Calculated properties

Calculations on Sc on the Hf site adjacent to N on the O site in monoclinic HfO<sub>2</sub> with HSE06 (remark: another spin is within 0.1 eV) yield a defect magnetic moment μ in the q = +2 state of 0 μ_B. With r2SCAN with HSE06 band edges, we obtain for O on F's site in YF3 (space group P63/m) a number of unpaired electrons (q = +2) of 1, a number of unpaired electrons (q = +1) of 0.00, a number of unpaired electrons (q = 0) of 1 and a number of unpaired electrons (q = -1) of 0.00.